a shorted capacitor of polar (Pca21) ZrO2 (001) between VO2-ended SrVO3(001) electrodes, 8 cation planes thick, cubic perovskite SrVO3 strained to fit the film, abrupt single-domain model, polarization counted from cubic fluorite by RPBE on r2SCAN+rVV10 geometries (remark: the same calculation in HSE06 missed its lab check; the electrode is strained by up to 6.3%; an electrode reconstructed; sensitive to spin) => hole Schottky barrier height with polarization pointing toward the interface 1.59 eV
(001)-oriented o-HfO2 (Pca2_1) between two shorted SrVO3(001) electrodes terminated by VO2 planes, 8 cation planes thick, cubic perovskite SrVO3 strained to fit the film, abrupt single-domain model, polarization counted from cubic fluorite by PBEsol with a finer k-mesh on r2SCAN+rVV10 geometries (remark: the same calculation in HSE06 missed its lab check; the electrode is strained by up to 7.2%; an electrode reconstructed; sensitive to spin) => hole Schottky barrier height with polarization pointing toward the interface 1.49 eV